hydroxylated wurtzite ZnO(0001), with 5.6 bridging OH per nm², surface Zn atom (bonded to 4 O; 1.2 Å below the adsorbate-free surface's top heavy atom) beside intact adsorbed H2S, coverage 0.92 per nm² by HSE06 ΔSCF on r2SCAN+rVV10 geometries (remark: its lab check passed, but had no case like this; the slab has an unscreened polarization field; the slab's own field lowers the top's lines by roughly 0.2 eV against the substrate's; at best metastable, as a reacted form is lower; a bond of the surface opens) → zinc 2p3/2 core-electron binding energy shift (ΔCEBE) from the same level in the substrate 0.08 eV